[RPBE on rescaled r2SCAN geometries] rhenium in P63/mmc, suspended (10-11)-oriented film, 1.9 nm in thickness,, 18-atomic-layer slab, Re termination on both sides, each cut 0.35 Å above the adjacent layer, 300 K, current ∥ [1-210] (remark: not checked against measurements): width-normalized ballistic conductance at ΔEF = -0.2 eV = 23.9 G₀/nm, width-normalized ballistic conductance at ΔEF = -0.1 eV = 24.5 G₀/nm, width-normalized ballistic conductance at ΔEF = +0.1 eV = 23.6 G₀/nm, width-normalized ballistic conductance at ΔEF = +0.2 eV = 24.5 G₀/nm